Simulation summary

We ran r²SCAN on WFeRu2 (P4/mmm) and found that its wavelength at the reflectance minimum is 480 nm and its reflectivity at the dip is 62 %. When Mn2Ni4Zn3 (P-3m1) is calculated with r²SCAN, the wavelength at the reflectance minimum is 420 nm and the reflectivity at the dip is 45 %. When SnPd2SrSb (P4/nmm) is calculated with r²SCAN, the wavelength at the reflectance minimum is 440 nm and the reflectivity at the dip is 20 %. We ran r²SCAN on TiLaAs (P4/nmm) and found that its wavelength at the reflectance minimum is 440 nm and its reflectivity at the dip is 33 %. When Rh7Ni (Fm-3m) is calculated with r²SCAN, the wavelength at the reflectance minimum is 400 nm and the reflectivity at the dip is 73 %. When NiPd2Al3 (P4/mmm) is calculated with r²SCAN, the wavelength at the reflectance minimum is 530 nm and the reflectivity at the dip is 26 %. We ran r²SCAN on CaMoNiP2 (I-4m2) and found that its wavelength at the reflectance minimum is 700 nm and its reflectivity at the dip is 43 %. When LaPt2B2C (I4/mmm) is calculated with r²SCAN, the wavelength at the reflectance minimum is 470 nm and the reflectivity at the dip is 37 %. When Mn2Np (Fd-3m) is calculated with r²SCAN, the wavelength at the reflectance minimum is 420 nm and the reflectivity at the dip is 51 %. We ran r²SCAN on GaIrTi4 (C2/m) and found that its wavelength at the reflectance minimum is 410 nm and its reflectivity at the dip is 49 %. When Ga2Rh3Sr (P6/mmm) is calculated with r²SCAN, the wavelength at the reflectance minimum is 690 nm and the reflectivity at the dip is 57 %. When Hf5O2N5 (C2/m) is calculated with r²SCAN, the wavelength at the reflectance minimum is 750 nm and the reflectivity at the dip is 18 %. We ran r²SCAN on Ga3Zn4MgCa2 (P-4m2) and found that its wavelength at the reflectance minimum is 620 nm and its reflectivity at the dip is 47 %. We ran r²SCAN on Pt5MgSc4 (P4/mmm) and found that its wavelength at the reflectance minimum is 400 nm and its reflectivity at the dip is 20 %. We ran r²SCAN on Mg2InGa6 (Immm) and found that its wavelength at the reflectance minimum is 600 nm and its reflectivity at the dip is 69 %. When NiInSn (F-43m) is calculated with r²SCAN, the wavelength at the reflectance minimum is 720 nm and the reflectivity at the dip is 40 %. We ran r²SCAN on PtPdNiTi (I-4m2) and found that its wavelength at the reflectance minimum is 400 nm and its reflectivity at the dip is 63 %. We ran r²SCAN on Ca6In2ON (Fm-3m) and found that its wavelength at the reflectance minimum is 740 nm and its reflectivity at the dip is 11 %. We ran r²SCAN on Al2LaCa (Amm2) and found that its wavelength at the reflectance minimum is 610 nm and its reflectivity at the dip is 49 %. We ran r²SCAN on ZnPd3Ca2As4 (P-4m2) and found that its wavelength at the reflectance minimum is 480 nm and its reflectivity at the dip is 32 %. We ran r²SCAN on Sc4Ru3Si (P4/mmm) and found that its wavelength at the reflectance minimum is 460 nm and its reflectivity at the dip is 44 %. We ran r²SCAN+rVV10 on Ag3Ba2LiSb4 (P-4m2) and found that its wavelength at the reflectance minimum is 670 nm and its reflectivity at the dip is 28 %. When Ir3La4 (I-43d) is calculated with r²SCAN, the wavelength at the reflectance minimum is 580 nm and the reflectivity at the dip is 49 %. When In3AuLa3Ge2 (P-62m) is calculated with r²SCAN, the wavelength at the reflectance minimum is 520 nm and the reflectivity at the dip is 52 %.